Calculated properties

SrTiO3 in the cubic Pm-3m structure with 12.5% of the Ti atoms replaced by Sb (2.1×10²¹ cm⁻³), periodic array of neutral dopants, at the undoped r2SCAN lattice, no spin-orbit coupling by HSE06 on r2SCAN geometries (remark: not checked against measurements; forms that distort the whole host were lower) → shift on doping of the lowest level into which the conduction band edge splits 0.104 eV, spectral weight of the lowest level into which the conduction band edge splits 69 %, shift on doping of the second-lowest level into which the conduction band edge splits 0.606 eV, spectral weight of the second-lowest level into which the conduction band edge splits 23 %
MgZnO2 in space group Pmc2₁ doped to 2.6×10²¹ cm⁻³ with Hf on the Zn sublattice (12.5% of sites), ordered alloy, periodic array of neutral dopants, at the undoped r2SCAN lattice, no spin-orbit coupling by TASK on r2SCAN geometries (remark: not checked against measurements; the host is distorted throughout the cell; the conduction band edge is ill-defined) → shift on doping of the lowest level into which the conduction band edge splits -1.548 eV, spectral weight of the lowest level into which the conduction band edge splits 41 %, shift on doping of the second-lowest level into which the conduction band edge splits 1.229 eV, spectral weight of the second-lowest level into which the conduction band edge splits 48 %
diamond (Fd-3m) with Si_C defects at a concentration of 2.8×10²¹ cm⁻³ (site fraction 1.56%), periodic array of neutral dopants, at the undoped r2SCAN lattice, no spin-orbit coupling by LAK on r2SCAN geometries (remark: not checked against measurements) → shift on doping of the lowest level into which the conduction band edge splits -0.110 eV, spectral weight of the lowest level into which the conduction band edge splits 52 %, shift on doping of the second-lowest level into which the conduction band edge splits 0.028 eV, spectral weight of the second-lowest level into which the conduction band edge splits 45 %
InSb (F-43m) with C on 1.56% of the Sb sites (2.3×10²⁰ cm⁻³), periodic array of neutral dopants, at the undoped r2SCAN+rVV10 lattice, no spin-orbit coupling by TASK on r2SCAN geometries (remark: not checked against measurements) → shift on doping of the lowest level into which the conduction band edge splits -0.138 eV, spectral weight of the lowest level into which the conduction band edge splits 88 %, shift on doping of the second-lowest level into which the conduction band edge splits 0.597 eV, spectral weight of the second-lowest level into which the conduction band edge splits 9 %
2H-MoTe2 (P63/mmc) with N on 2.08% of the Te sites (5.4×10²⁰ cm⁻³), bulk layered crystal, periodic array of neutral dopants, at the undoped r2SCAN+rVV10 lattice, no spin-orbit coupling by LAK on r2SCAN+rVV10 geometries (remark: not checked against measurements; its carriers are neither clearly free nor bound) → shift on doping of the lowest level into which the conduction band edge splits (minority spin) 0.040 eV, spectral weight of the lowest level into which the conduction band edge splits (minority spin) 56 %, shift on doping of the second-lowest level into which the conduction band edge splits (minority spin) 0.150 eV, spectral weight of the second-lowest level into which the conduction band edge splits (minority spin) 27 %
crystalline AlAs (F-43m) containing 6.25 O_As impurities per hundred As sites (1.4×10²¹ cm⁻³), periodic array of neutral dopants, at the undoped r2SCAN lattice, site symmetry 3m, no spin-orbit coupling by LAK on r2SCAN geometries (remark: not checked against measurements) → shift on doping of the lowest level into which the conduction band edge splits (majority spin) -0.029 eV, spectral weight of the lowest level into which the conduction band edge splits (majority spin) 64 %, shift on doping of the second-lowest level into which the conduction band edge splits (majority spin) 0.240 eV, spectral weight of the second-lowest level into which the conduction band edge splits (majority spin) 9 %, shift on doping of the third-lowest level into which the conduction band edge splits (majority spin) 0.395 eV, spectral weight of the third-lowest level into which the conduction band edge splits (majority spin) 17 %
diamond (Fd-3m) with Ga_C defects at a concentration of 2.8×10²¹ cm⁻³ (site fraction 1.56%), periodic array of neutral dopants, at the undoped r2SCAN lattice, no spin-orbit coupling by DFT (r2SCAN) (remark: not checked against measurements; its carriers are neither clearly free nor bound) → shift on doping of the lowest level into which the conduction band edge splits 0.060 eV, spectral weight of the lowest level into which the conduction band edge splits 52 %, shift on doping of the second-lowest level into which the conduction band edge splits 0.112 eV, spectral weight of the second-lowest level into which the conduction band edge splits 41 %
substitutionally V-doped HfS2 (P-3m1, 2.08% of Hf sites, 3.1×10²⁰ cm⁻³), bulk layered crystal, periodic array of neutral dopants, at the undoped r2SCAN+rVV10 lattice, no spin-orbit coupling by TASK on r2SCAN+rVV10 geometries (remark: not checked against measurements) → shift on doping of the lowest level into which the conduction band edge splits (minority spin) -0.232 eV, spectral weight of the lowest level into which the conduction band edge splits (minority spin) 13 %, shift on doping of the second-lowest level into which the conduction band edge splits (minority spin) 0.021 eV, spectral weight of the second-lowest level into which the conduction band edge splits (minority spin) 82 %
heavily bismuth-doped 4H-SiC (P6_3mc) with 0.781% carbon-site substitution (3.8×10²⁰ cm⁻³), periodic array of neutral dopants, site beside 4 Si (hexagonal), at the undoped r2SCAN lattice, site symmetry 3m, no spin-orbit coupling by TASK on r2SCAN geometries (remark: not checked against measurements; another form is close in energy, and other methods may prefer it; its carriers are neither clearly free nor bound; the conduction band edge is ill-defined) → shift on doping of the lowest level into which the conduction band edge splits (majority spin) -0.477 eV, spectral weight of the lowest level into which the conduction band edge splits (majority spin) 16 %, shift on doping of the second-lowest level into which the conduction band edge splits (majority spin) -0.032 eV, spectral weight of the second-lowest level into which the conduction band edge splits (majority spin) 12 %, shift on doping of the third-lowest level into which the conduction band edge splits (majority spin) 0.009 eV, spectral weight of the third-lowest level into which the conduction band edge splits (majority spin) 65 %
InGaZnO4 (R3m) containing 1.4×10²¹ cm⁻³ of Re_Zn defects (11.1% of Zn sites), crystal with Ga and Zn in separate layers, periodic array of neutral dopants, at the undoped r2SCAN lattice, site symmetry 1, no spin-orbit coupling by DFT (r2SCAN) (remark: not checked against measurements; another form is close in energy, and other methods may prefer it; the conduction band edge is ill-defined) → shift on doping of the lowest level into which the conduction band edge splits (majority spin) -0.286 eV, spectral weight of the lowest level into which the conduction band edge splits (majority spin) 69 %, shift on doping of the second-lowest level into which the conduction band edge splits (majority spin) 0.456 eV, spectral weight of the second-lowest level into which the conduction band edge splits (majority spin) 29 %
InSb (F-43m) at a substitutional N doping level of 2.3×10²⁰ cm⁻³ (Sb-site dopant fraction x = 1.56%), periodic array of neutral dopants, at the undoped r2SCAN+rVV10 lattice, no spin-orbit coupling by DFT (r2SCAN) (remark: not checked against measurements; the doped cell's gap is inverted; the doped cell is a semimetal) → shift on doping of the lowest level into which the conduction band edge splits -0.395 eV, spectral weight of the lowest level into which the conduction band edge splits 58 %, shift on doping of the second-lowest level into which the conduction band edge splits 0.374 eV, spectral weight of the second-lowest level into which the conduction band edge splits 37 %